Computed values

compound	space group	method	result
K3B3O4(OH)4·2H2O	No. 36	r2SCAN meta-GGA	conduction-band effective mass along c 0.52 m_e; electron effective mass along the b axis 0.66 m_e; electron m* (∥ a) 0.72 m_e
Co4TeO8	P-1	r2SCAN+U	electron effective mass at 10° from the a axis 1.7 m_e; electron m* at 24° relative to [01−1] 3.6 m_e; electron m* at 12° relative to [111] 11 m_e
CuAu2F12	No. 15	r2SCAN meta-GGA	electron effective mass at 16° from the a axis 2.4 m_e; electron effective mass along the b axis 6.3 m_e; conduction-band effective mass at 16° from the normal to the (001) plane 28 m_e
La3SbO7	No. 2	r2SCAN meta-GGA	electron effective mass at 4° from the c axis 0.71 m_e; electron effective mass at 4° from the a axis 0.97 m_e; effective electron mass at 5° to the b* axis 2.5 m_e
La4N2Te2S	No. 12	r2SCAN+rVV10	electron effective mass along the b axis 0.38 m_e; electron effective mass at 10° from the c axis 1.0 m_e; m_n* at 10° to the bc-plane normal 7.8 m_e
Sr4Pd4O11	No. 6	r2SCAN meta-GGA	electron effective mass along the b axis 0.63 m_e; electron m* at 5° relative to [10−1] 5.7 m_e; electron m* at 4° relative to [101] 6.3 m_e
C6H16I2N2Pd	No. 15	r2SCAN+rVV10	electron m* at 12° relative to [101] 0.82 m_e; electron effective mass along the b axis 1.2 m_e; electron m* at 4° relative to [10−1] 12 m_e
PbMg(BO3)2	No. 148	r2SCAN meta-GGA	m_e* in the ab plane 0.70 m_e; conduction-band effective mass along c 3.2 m_e
Ba2GeO4	No. 62	r2SCAN meta-GGA	electron m* (∥ a) 0.52 m_e; electron effective mass along the b axis 0.54 m_e; conduction-band effective mass along c 0.59 m_e
RuSi2	Cmce	r2SCAN meta-GGA	electron effective mass along the b axis 0.83 m_e; electron m* (∥ a) 1.4 m_e; conduction-band effective mass along c 2.6 m_e
CaCd2TeO6	P21/c	r2SCAN meta-GGA	m_n* at 13° to the bc-plane normal 0.31 m_e; electron effective mass perpendicular to that direction 0.30 m_e
YMn2O5	No. 55	r2SCAN+U	conduction-band effective mass along c 1.8 m_e; electron effective mass along the b axis 23 m_e; electron m* (∥ a) 28 m_e
Cs2U2S5	No. 64	r2SCAN+rVV10	electron effective mass along the b axis 6.4 m_e; conduction-band effective mass along c 6.5 m_e
Cs2Ag2PaTe4	C222	r2SCAN+rVV10	electron m* (∥ a) 13 m_e
BiMgIO6	No. 149	r2SCAN meta-GGA	m_e* in the ab plane 0.72 m_e; conduction-band effective mass along c 0.64 m_e
ErTmO2(CN2)	P3m1	r2SCAN meta-GGA	m_e* in the ab plane 0.57 m_e; conduction-band effective mass along c 1.2 m_e
Rb2ZrW3O12	No. 5	r2SCAN meta-GGA	conduction-band effective mass at 18° from the normal to the (001) plane 2.2 m_e; electron effective mass along the b axis 2.6 m_e; electron effective mass at 18° from the a axis 26 m_e
Fr2TiS3	Cmcm	r2SCAN+rVV10	conduction-band effective mass along c 0.40 m_e; electron effective mass along the b axis 15 m_e; electron m* (∥ a) 37 m_e
Ca3SnI2	No. 71	r2SCAN+rVV10	electron m* (∥ a) 0.24 m_e; conduction-band effective mass along c 0.34 m_e; electron effective mass along the b axis 0.88 m_e
C8H9N5O2S	P-1	r2SCAN+rVV10	effective electron mass at 17° to the b* axis 3.7 m_e; electron m* at 27° relative to [10−1] 8.3 m_e; electron m* at 10° relative to [1−11] 21 m_e
Sr2AlWO6	No. 139	r2SCAN+U	m_e* in the ab plane 1.4 m_e; conduction-band effective mass along c 0.78 m_e
C4H12Cu2F4N2O4	No. 15	r2SCAN+rVV10	electron effective mass along the b axis 22 m_e
GaSnON	Pca21	r2SCAN+rVV10	electron m* (∥ a) 0.43 m_e; electron effective mass along the b axis 1.1 m_e; conduction-band effective mass along c 1.2 m_e
K2U3Te4O18	No. 2	r2SCAN meta-GGA	electron effective mass along the b axis 18 m_e